Computed values

Within r2SCAN, Ge on Si's site next to a vacancy of N in β-Si3N4 in P63/m (on the N site with 3 Si neighbours at a mean 1.74 Å, net spin 1 μB at charge -2 and 0 μB at charge -3, in a metastable form at charge -2) (remark: it has rearranged away from the named sites; such barriers missed their lab check, and real ones can be far lower) is found to have a classical capture barrier from the configuration-coordinate curves (electron capture at charge -2) of 0.05 eV, a Marcus capture barrier (electron capture at charge -2) of 0.05 eV and a Marcus capture barrier (hole capture at charge -3) of 1.50 eV. An O atom (bonded to 1 In and 3 Zn; 3.33 Å from the defect) at an O vacancy holding one H (charge +1; as H on metal; the missing O was bonded to 4 Zn; nearest metals Zn at 1.9 Å, Zn at 2.1 Å, Zn at 2.4 Å, Zn at 2.8 Å and Zn at 2.9 Å) in amorphous phase of In-Ga-Zn-O with 1:1:4 cation stoichiometry was studied in HSE06 on r²SCAN geometries (remark: such values missed their lab check; a learned potential made the glass), where its quadrupole coupling C_Q of ¹⁷O equals -3.33 MHz. CoSi growth by thermal ALD on mixed Co/Si-terminated CoSi(100) with the pulse sequence Co(C5H5)(CO)2–SiHCl3–H2 (doses: 10 Pa for 2 s then 100 Pa for 10 s then 100 Pa for 10 s, with 5 s purges) was studied in a mean-field microkinetic model on r²SCAN+rVV10//rev-vdW-DF2 (worse than guessing on published processes) (remark: this model missed its lab check; growth from the precursor alone may be false; the model has no sink for the precursor's carbon, so any that stays limits growth; some by-products' volatility is assumed; the slab's lower magnetic state isn't used; no growth of CoSi; that may be false, as this functional puts deposition too far uphill; not yet steady), where its net Co growth per cycle (300 °C) equals 0.00 atoms/nm² and its net Si growth per cycle (300 °C) equals 0.00 atoms/nm². Within HSE06 on r²SCAN+rVV10 geometries, polar orthorhombic (Pca21) Hf0.5Zr0.5O2 with Ti on 6.25% of the cation sites ((111) film at -2% biaxial strain, one quasi-random Hf15Zr15Ti2O64 cell, uniform polarization reversal through the tetragonal structure) is found to have a computed band gap (at the transition state) of 4.70 eV. Within PBE0-D3(BJ)//ωB97X-D3(BJ), the gas-phase dissociation SiEt(OMe)2 → Si(OMe)2 + C2H5 (remark: not checked against measurements) is found to have a bond dissociation energy at 0 K of 1.61 eV. Within HSE06-D3(BJ)//r²SCAN+rVV10, the reaction [CHO2]* + Ru(tmm)(CO)3 → [CHO2]Ru(tmm)(CO)2* + CO (Ru(tmm)(CO)3 = tricarbonyl(trimethylenemethane)ruthenium) at a full inhibitor layer of HCOOH (bound by HCOOH + OH* → CHO2* + H2O; 4.1 per nm²) on amorphous SiO2 surface with an OH density of 4.1 nm⁻² (supercell area of 1.45 nm²) (remark: not checked against measurements; one patch of a glass that a learned potential made; the separated products may be too high; the slab has a lower form) is found to have a reaction energy (from the separated reactants to the separated products) of 1.22 eV. gaseous Mg(SMe)2 (name: bis(methanethiolato)magnesium) was studied in ωB97M-V//ωB97X-D3(BJ) (remark: not checked against measurements), where its vertical ionization energy equals 8.78 eV, its adiabatic ionization energy equals 8.50 eV, its vertical electron affinity equals 0.06 eV, its adiabatic electron affinity equals 0.78 eV and its anion vertical detachment energy equals 1.43 eV. An O atom (bonded to 4 In; 3.52 Å from the defect) at an O vacancy (charge +2; the missing O was bonded to 4 In; nearest metals In at 2.1 Å, In at 2.2 Å, In at 2.3 Å, In at 2.7 Å and In at 3.5 Å) in amorphous In2O3 was studied in r2SCAN (remark: such values missed their lab check; a learned potential made the glass; the structure isn't a minimum in HSE06; includes a lasting rearrangement of the glass; the sign means little, as η is near 1), where its quadrupole coupling C_Q of ¹⁷O equals -3.03 MHz and its field-gradient asymmetry η equals 1. the reaction RuCp2* → Ru(Cp)* + (Cp)* on Ru(0001) precovered with 3.8 NH per nm² (A = 1.59 nm²) was studied in rev-vdW-DF2 (remark: this method missed its lab check on clean surfaces' barriers; the saddle is mainly another motion than the bond's breaking; it binds differently on the clean surface; the clean surface's value is doubtful), where its energy of the transition state less that on the clean surface, both relative to the gas equals 0.63 eV. A complex of a substitutional Mg impurity at the Hf site and a substitutional N impurity at the O site (MgHf–NO) in baddeleyite-type hafnium dioxide (charge +2, at a 3-fold site of O, C1 symmetry, local vibrational mode: the highest of 2, mainly a stretch of O-N) was studied in HSE06 at r²SCAN's lattice (remark: its lab check passed, but had no case like this), where its harmonic wavenumber equals 1264 cm-1. Within scalar-relativistic Hartree-Fock, an isolated pair of neutral Ru and Bi atoms (lowest electronic state found, spin-unrestricted) (remark: unlike r2SCAN's) is found to have a net number of unpaired spins (0.5 Å apart) of 3, a net number of unpaired spins (0.9 Å apart) of 1, a net number of unpaired spins (1.4 Å apart) of 3, a net number of unpaired spins (1.5 Å apart) of 5 and a net number of unpaired spins (1.6 Å apart) of 5. the first intermediate in the aqueous cleavage of the Si-N bond of Si(NH2)2(OH)-NH2 (a cluster model of silicon nitride) by acid hydrolysis with H3O⁺ (3 further explicit waters, etchant at 1 mol/L, associative path; at this point: adduct) was studied in B3LYP-D4/C-PCM (remark: a structure keeps a stray imaginary mode), where its Si-N distance (bond to the leaving group) equals 1.960 Å. Within RPBE on r²SCAN geometries, Ca substituting for Ir at the unstable stacking fault for 1/6[11-2] slip on (111) in Ir (iridium) in Fm-3m, #225 (remark: not checked against measurements) is found to have a segregation energy (on the site nearest the fault plane, negative if bound) of -0.388 eV. The band of the bend of OH bonded to two Sr and Ti (the lower in wavenumber of 2 such; 4 modes per cell) on hydroxylated tetragonal SrTiO3(001), SrO-ended, with 3.3 OH that bridge two Sr and 3.3 lattice OH per nm² (simulation cell of 1.2 nm²) was studied in PBEsol (remark: such values missed their lab check in r2SCAN+rVV10; the real surface's full reconstruction is left out), where its harmonic wavenumber (intensity-weighted mean) equals 1111 cm-1. Within r²SCAN+rVV10, single Mn atom on freestanding single-vacancy (SV) graphene, one C atom removed (remark: not checked against measurements; leaving the opening costs more) is found to have a barrier to pass through the sheet from where it lands of 2.81 eV. The initial uptake of HfCl4 after the inhibitor CF3COOH (100 Pa; a full layer wherever it stays) on bare Cu(111) as against amorphous SiO2 with 4.1 × 10¹⁴ OH/cm² (precursor pressure at the surface 10 Pa) was studied in transition-state theory on rev-vdW-DF2//r²SCAN+rVV10 (no better than guessing on published processes) (remark: this method missed its lab check on sticking probabilities; first steps on ideal surfaces, not a film's selectivity; one patch of a glass that a learned potential made; the limits are for a further step that takes 1 s or no time; the slab has a lower form; this approach missed its lab check on selectivity; uptake on Cu(111) is rough), where its lower limit of log10 of the uptake rate on Cu(111) over that on SiO2 (350 °C) equals -10.1 and its upper limit of log10 of the uptake rate on Cu(111) over that on SiO2 (350 °C) equals 0.9.